Simulation summary

* HfTaWMo (Cmm2): PET-OMat-S (machine-learned potential) formation energy from the elements 0.0 eV per atom
* GePtO4 (Cmmm): r2SCAN formation energy from the elements -1.2 eV per atom
* Ti5TaSb2 (P-4m2): r2SCAN formation energy from the elements -0.4 eV per atom
* Hf2ZrSeS5 (Cm): mBEEF formation energy from the elements -1.6 eV per atom
* Sc2S (P-3m1): r2SCAN formation energy from the elements -1.4 eV per atom
* K2NiF4-type C2S: PBEsol formation energy from the elements -3.0 eV per atom; vs measured: Ca2SiO4 (monoclinic, P21/c): formation enthalpy -2255.2 kJ/mol (298 K)
* WTiSiGe3 (Amm2): r2SCAN formation energy from the elements -0.1 eV per atom
* SrAuZn (Imma): PBEsol formation energy from the elements -0.4 eV per atom
* NbZn2Ga (P4/mmm): r2SCAN formation energy from the elements -0.3 eV per atom
* Zr2TiS3H3Cl3 (Cm): HSE06+D3(BJ) formation energy from the elements -1.5 eV per atom
* Sc2CuO4 (P4/ncc): r2SCAN (remark: not the ground state) formation energy from the elements -2.9 eV per atom
* Nb2HfC3 (Immm): HSE06 formation energy from the elements -0.8 eV per atom
* MoPd2 (Cmcm): SCAN (remark: doubtful: it includes the strain energy of another functional's geometry) formation energy from the elements -0.1 eV per atom
* ordered Mg0.5Hg0.5Se0.75Te0.25 (R3m): PET-OMAD-S (machine-learned potential) formation energy from the elements -0.6 eV per atom
* ordered Sr0.5Ca0.5Zn2Bi2 (C2/m): r2SCAN formation energy from the elements -0.4 eV per atom
* LiGeP2 (I-42d): HSE06 formation energy from the elements 0.0 eV per atom
* Hf4CN2 (I-4m2): r²SCAN+D3(BJ)-ATM+SOC formation energy from the elements -1.4 eV per atom
* Hf2IrPd (I4/mmm): PET-OMat-S (machine-learned potential) formation energy from the elements -0.8 eV per atom
* A15 W3Si (Pm-3n): MS-PBEl formation energy from the elements 0.0 eV per atom
* ScPtZn (P-62m): vdW-DF-cx (remark: doubtful: it includes the strain energy of another functional's geometry) formation energy from the elements -0.9 eV per atom
* Sn3Si2Ge (Imm2): PET-OMat-S+D3(BJ) (machine-learned potential) formation energy from the elements 0.1 eV per atom
* BaS2 (barium disulfide) (I4/mcm): LDA formation energy from the elements -1.6 eV per atom
* Sc4AuGa3 (P4/mmm): HSE06 formation energy from the elements -0.7 eV per atom
* NbVC (I-42d): r2SCAN formation energy from the elements -0.5 eV per atom